First-principles data

Crystal; Space group; Functional; Result
MnRh2GaAl3; #160; DFT-r2SCAN; "max. atomic moment 3.50 μB; saturation magnetisation μ_0M_s 0.00 T; absolute spin polarisation at the Fermi level 0.00 %; energy of the lowest non-ferromagnetic order relative to the ferromagnetic state -14 meV per magnetic atom"
Ga3AlSb4; P-43m; HSE06 with spin-orbit coupling; "difference between the direct and fundamental band gaps (HSE06+SOC) 0.04 eV; E_g(HSE06) − E_g(HSE06+SOC) 0.24 eV"